Computed values

Mg5ZnO6 (space group Cmmm, no. 65), neutral V_{Mg} (site 1 of 3), 24 atoms per supercell, pure elements as reference by GGA-PBEsol → defect formation energy 7.85 eV
Al2InGaO6 (space group R3, no. 146) by GGA-PBEsol (remark: doubtful: it includes the strain energy of another functional's geometry) → energy of mixing from In3GaO6 and Al3GaO6 in the R3 structure 24.29 meV/atom
alpha-MoSi2(110), 13.5 Å thick layer by DFT-LDA → work function 4.45 eV [measured: MoSi2 (I4/mmm): work function = 4.5 eV]
Ni3S2(0001) (space group R32, no. 155), 7.0 Å thick layer by GGA-PBEsol → work function 5.35 eV
WMo3 (space group Cmme, no. 67) by PET-OMat-S (machine-learned potential) → bulk modulus 258 GPa
CoPdNi, (11-20) thin film, ca. 8 Å thick, outermost palladium exchanged for indium by PW91 → work function 3.97 eV
CaCu5 (space group P6/mmm, no. 191) by DFT-LDA (remark: doubtful: it includes the strain energy of another functional's geometry) → energy of formation -0.11 eV per atom
Hf2TiCN2(001) (space group I4/mmm, no. 139), 6.9 Å thick layer by DFT-LDA → work function 2.77 eV